Calculated properties

HgMg$_5$SSe$_5$ (Cm, monoclinic) | MACE-MPA-0 (machine-learned potential) | shear modulus (Hill average) 16.38 GPa | Young's modulus (Hill average) 43.86 GPa | highest zone-centre vibration of the computed cell 308.5 cm⁻¹
Li$_2$SiGeO$_5$ (Cc, monoclinic) | SevenNet-0+D3(BJ) (machine-learned potential) | shear modulus (Hill average) 37.56 GPa | Young's modulus (Hill average) 95.71 GPa | highest zone-centre vibration of the computed cell 1043 cm⁻¹ | energy of mixing from Li2Si2O5 and Li2Ge2O5 in the Ccc2 structure 3.914 meV/atom | Poisson's ratio (Hill average) 0.274 | longitudinal speed of sound in a polycrystal 6.353 km/s
ordered InP$_{0.8}$As$_{0.2}$ (R3m, rhombohedral) | SevenNet-0 (machine-learned potential) | shear modulus (Hill average) 27.90 GPa | Young's modulus (Hill average) 71.76 GPa | elastic constant C11 97.87 GPa | elastic constant C12 38.13 GPa | elastic constant C13 34.70 GPa | elastic constant C33 92.98 GPa
Sc2AlInN4 (Cm) | SevenNet-l3i5 (machine-learned potential) | shear modulus (Hill average) 102.9 GPa | Young's modulus (Hill average) 263.5 GPa | highest zone-centre vibration of the computed cell 624.2 cm⁻¹ | energy of mixing from ScInN2 and ScAlN2 in the C2/m structure 23.50 meV/atom
Nb$_3$AsP$_2$ (Cm, monoclinic) | PET-OMat-S (machine-learned potential) | shear modulus (Hill average) 98.60 GPa | Young's modulus (Hill average) 249.0 GPa | Poisson's ratio (Hill average) 0.263
Pt$_3$PdGe$_2$Si$_2$ (Pm, monoclinic) | PET-MAD-S 1.6 (machine-learned potential) | shear modulus (Hill average) 57.83 GPa | Young's modulus (Hill average) 154.0 GPa | highest zone-centre vibration of the computed cell 360.2 cm⁻¹ | energy of mixing from Pt2GeSi and Pd2GeSi in the Pmc21 structure -5.489 meV/atom
ordered Al$_{1.5}$In$_{0.5}$BN$_3$ (P1, triclinic) | PET-OMat-S (machine-learned potential) | shear modulus (Hill average) 137.3 GPa | Young's modulus (Hill average) 339.9 GPa | highest zone-centre vibration of the computed cell 900.1 cm⁻¹ | energy of mixing from AlInN2 and AlBN2 in the Cm structure 50.23 meV/atom | Poisson's ratio (Hill average) 0.238 | longitudinal speed of sound in a polycrystal 9.544 km/s
HfZr2Ti3N6 (Cm) | PET-MAD-S 1.6 (machine-learned potential) | shear modulus (Hill average) 141.9 GPa | Young's modulus (Hill average) 352.6 GPa | Poisson's ratio (Hill average) 0.243
BiSbTe (P3m1, trigonal) | GGA-PBEsol (remark: doubtful) | shear modulus (Hill average) 24.76 GPa | Young's modulus (Hill average) 62.10 GPa | elastic constant C11 83.76 GPa | elastic constant C12 23.21 GPa | elastic constant C13 29.93 GPa | elastic constant C33 52.12 GPa
Al$_6$ThLu (P-6m2, hexagonal) | MACE-MPA-0 (machine-learned potential) | shear modulus (Hill average) 35.45 GPa | Young's modulus (Hill average) 93.41 GPa | highest zone-centre vibration of the computed cell 325.7 cm⁻¹ | energy of mixing from ThAl3 and LuAl3 in the P63/mmc structure 28.40 meV/atom | Poisson's ratio (Hill average) 0.318 | longitudinal speed of sound in a polycrystal 4.769 km/s
LiBi (P4/mmm) | PET-OMat-S (machine-learned potential) | shear modulus (Hill average) 8.00 GPa | Young's modulus (Hill average) 22.27 GPa | elastic constant C11 70.10 GPa | elastic constant C12 31.79 GPa | elastic constant C13 16.63 GPa | elastic constant C33 49.40 GPa
3C-germanium carbide | r2SCAN+rVV10 | shear modulus (Hill average) 158.9 GPa | Young's modulus (Hill average) 376.1 GPa | Poisson's ratio (Hill average) 0.183 | longitudinal speed of sound in a polycrystal 8.380 km/s | transverse speed of sound in a polycrystal 5.218 km/s | elastic Debye temperature 747.0 K
Sc$_2$Ge$_2$Te$_5$ (P-3m1, trigonal) | rev-vdW-DF2 | shear modulus (Hill average) 22.01 GPa | Young's modulus (Hill average) 54.50 GPa | elastic constant C11 77.40 GPa | elastic constant C12 18.79 GPa
ordered RuGe$_{0.5}$Si$_{0.5}$ (P2$_1$, monoclinic) | PET-MAD-S 1.6 (machine-learned potential) | shear modulus (Hill average) 68.84 GPa | Young's modulus (Hill average) 180.0 GPa
ordered MoGe$_{0.5}$Si$_{1.5}$ (Amm2, orthorhombic) | SevenNet-0 (machine-learned potential) | shear modulus (Hill average) 52.79 GPa | Young's modulus (Hill average) 145.2 GPa | Poisson's ratio (Hill average) 0.375
ordered HfSn$_{0.5}$Si$_{0.5}$O$_4$ (I-4m2, tetragonal) | GGA-PBE (remark: doubtful) | shear modulus (Hill average) 64.76 GPa | Poisson's ratio (Hill average) 0.349 | longitudinal speed of sound in a polycrystal 6.263 km/s | transverse speed of sound in a polycrystal 3.015 km/s | elastic Debye temperature 437.5 K